formula, symmetry, case, functional, remark, formation energy with the Fermi level at midgap [eV]
Bi2S6O21, P-1, "Sn_Bi defect, Wyckoff position 2i (0.09, 0.09, 0.27), at the chemical potential limit that most favours the defect", r²SCAN+rVV10 with HSE06 band edges, further charges may be stable, 0.89
Sc(TeO3)F, Pnna, "Sb_Te defect, defect formation energy minimized over growth conditions", r²SCAN with HSE06 band edges, -, 0.79